Computed values

Calculations on B20 nickel monosilicide with r2SCAN meta-GGA yield a crystal density of 6.49 g cm⁻³, an energy above the convex hull of competing phases of 108 meV per atom, an E_coh of 5.01 eV/atom and a density of states at the Fermi level of 0.31 per eV per atom. As measured, NiSi (B31 (MnP type), Pnma) has a density of 5.86 g/cm³.

Calculations on monoclinic Li4 Ni1 O8 P2 (P21/c) with r²SCAN+U yield a crystal density of 2.86 g cm⁻³ and an energy above the convex hull of competing phases of 36 meV per atom.

With r²SCAN+rVV10, we obtain for monoclinic Ge1 Nb2 O6 (Cc) an enthalpy of formation of -2.58 eV/atom.

Calculations on walstromite (BaCa2Si3O9) with HSE06 hybrid DFT yield a computed lowest direct bandgap of 6.51 eV and a bandgap calculated with spin–orbit coupling (SOC) of 6.51 eV.